Computed values

| Crystal | Symmetry | System | Functional | Remark | Result | expt. |
|---|---|---|---|---|---|---|
| trigonal MnInGaAlO6 | P3m1 | - | DFT-r2SCAN | - | bulk modulus K 207 GPa | - |
| monoclinic LaAg5In2 | P2_1/m | - | DFT-r2SCAN | - | cell volume per atom 21.2 Å³/atom | - |
| Fe2AlSn | P6mm | - | DFT-r2SCAN | - | cell volume per atom 16.5 Å³/atom | - |
| (211) Heusler Rh2MnSi surface | - | - | r2SCAN+rVV10 | - | work function 4.31 eV | - |
| rhombohedral Li3Fe2(PO4)3 | R-3 | - | r2SCAN+U | - | bulk modulus K 100 GPa | - |
| orthorhombic Sc3Ag4Ge4 | Immm | - | the learned potential PET-MAD, at its own relaxed structure and not DFT's | - | V0 (MLIP-relaxed structure) 18.56 Å³/atom; formation energy from a machine learning potential at its own optimized geometries -0.403 eV/atom; ML-potential decomposition energy (negative if stable, all structures relaxed with the same potential) 94 meV/atom | - |
| trigonal FePtCr2RhTe4 | P3m1 | - | DFT-r2SCAN | the magnetic order is undecided | largest atom-resolved magnetic moment 3.27 μ_B; saturation magnetization 0.20 T; magnitude of the spin polarisation P at the Fermi energy 27 %; ferromagnetic stabilization energy relative to the lowest competing magnetic order -151.5 meV per magnetic atom | - |
| Sc5C2 | P63/mmc | - | DFT-r2SCAN | the magnetic order is undecided | net spin moment 0.09 μ_B/atom | - |
| hexagonal CaAs | P6_3/mmc | non-spin-polarized | DFT-r2SCAN | - | computed minimum vertical gap between the valence and conduction bands 0.17 eV | - |
| Cr2SnBi4 | P21/m | - | r2SCAN+rVV10 | - | largest atom-resolved magnetic moment 2.89 μ_B; saturation magnetization 0.00 T; magnitude of the spin polarisation P at the Fermi energy 13 % | - |
| GaGeF7 | C2 | no spin | r2SCAN+U+rVV10 | - | cell volume per atom 10.9 Å³/atom | - |
| rhombohedral CaMg3Te4 | R-3m | - | r2SCAN+rVV10 | - | net spin moment 0.00 μ_B/atom | - |
| tetragonal chalcocite (Cu2S) | - | non-spin-polarized | r2SCAN+rVV10 | - | formation enthalpy -0.20 eV/atom | Cu2S (phase not stated): formation enthalpy -79.5 kJ/mol |
| tetragonal TlCa3N3 | P4/mmm | - | DFT-r2SCAN | - | shear elastic modulus 47 GPa; Young modulus 118 GPa | - |
| (201) tetragonal V5Rh3 surface | P-4m2 | - | DFT-r2SCAN | - | γ_surf 2.67 J m⁻² | - |
| rhombohedral Cu4MgRh3O8 | R-3m | double counting: following, bands: pbesol, kelvin: 600 | PBEsol+DMFT at 600 K | - | DMFT magnetic-ion character of the band-edge states (lesser of the two edge values, 0 if there is no gap or a broad band defines it) 0.00 % | - |
| (103) CuAl2-type Fe2B surface | - | - | DFT-r2SCAN | - | work function 4.41 eV | Fe2B (I4/mcm): work function 3.3 eV |
| wurtzite HgSe | P63mc | - | DFT-r2SCAN | - | net spin moment 0.00 μ_B/atom | - |
| CaVSiO4F | C2/c | - | r2SCAN+U | - | cell volume per atom 11.7 Å³/atom | - |
| orthorhombic CoFeVO5 | Pnma | - | r2SCAN+U | - | largest atom-resolved magnetic moment 3.95 μ_B; saturation magnetization 0.23 T; ferromagnetic stabilization energy relative to the lowest competing magnetic order -58 meV per magnetic atom | - |
| trigonal Ga2AlB3 | P-3 | - | DFT-r2SCAN | - | formation enthalpy 0.13 eV/atom | - |
| Rb2AgO(NO3) | P21 | - | DFT-r2SCAN | - | formation enthalpy -0.92 eV/atom | - |
| TaVS2 | P63/mmc | - | r2SCAN+rVV10 | - | largest atom-resolved magnetic moment 1.93 μ_B; saturation magnetization 0.00 T; magnitude of the spin polarisation P at the Fermi energy 0.00 %; ferromagnetic stabilization energy relative to the lowest competing magnetic order -243 meV per magnetic atom | - |
| (21-30) hexagonal Mn2B5 surface | P6_3/mmc | non-spin-polarized | DFT-PBEsol | - | γ_surf 3.49 J m⁻² | - |
| LiNbFe2P2 | Pmma | - | DFT-PBEsol | - | density ρ 6.04 g/cc; decomposition energy ΔEd (compound minus competing phases) 95 meV/atom; Fermi-level density of states 0.68 per eV per atom | - |
| hexagonal Mg3MoN4 | P-6m2 | - | DFT-r2SCAN | - | computed minimum vertical gap between the valence and conduction bands 1.41 eV | - |
| tetragonal Ba2VO4 | I4/mmm | - | DFT-r2SCAN | - | largest hopping integral in the frontier d bands 0.233 eV; spread in frontier d-orbital energies εd 0.32 eV; frontier d-band width W 2.09 eV; number of dimensions spanned by the strong hopping paths 2 | - |
| cubic Co18Ni8Sn | Im-3m | double counting: fixed, bands: pbesol, kelvin: 600 | PBEsol+DMFT at 600 K with a fixed double counting | - | DMFT magnetic-ion character of the band-edge states (lesser of the two edge values, 0 if there is no gap or a broad band defines it) 0.00 %; average long-lived magnetic moment of the Co atoms from DMFT 1.27 μ_B | - |
| orthorhombic SrI2 | Pbca | - | diffusion Monte Carlo on cohesion (with LDA's fixed nodes) | - | E_coh (DMC) 3.48 eV/atom | cohesive energy 3.23 eV per atom (heats of formation) |
| Sc2RhO5 | C2/m | - | DFT-r2SCAN | - | density ρ 4.92 g/cc; decomposition energy ΔEd (compound minus competing phases) 73 meV/atom; atomisation energy per atom 6.16 eV/atom; Fermi-level density of states 0.05 per eV per atom | - |
| (001) monoclinic K2Se2O7 surface | C2 | - | DFT-r2SCAN | - | γ_surf 0.13 J m⁻² | - |
| orthorhombic Lu4O5 | Pbca | - | DFT-r2SCAN | - | net spin moment 0.00 μ_B/atom | - |